{"formula": "BiLi₂AsO₆", "sg": "R3, no. 146", "xc": "PBE", "remark": "doubtful: the cell and its end members may not have kept one structure", "LiAsO₃–LiBiO₃ mixing energy (R3̄ endmembers as reference) [meV atom⁻¹]": 15.97}